{"formula": "CH2OH* on Mo(321) with C5H5 preadsorbed at 2.4 nm⁻²", "case": "1.67 nm² cell", "xc": "r2SCAN+rVV10//rev-vdW-DF2", "remark": "the same calculation in rev-vdW-DF2 missed its lab check on clean surfaces; the layer has a lower arrangement that the search missed; the clean surface's cell may differ in width", "change in adsorption energy from the clean surface (positive if weaker) [eV]": 0.64}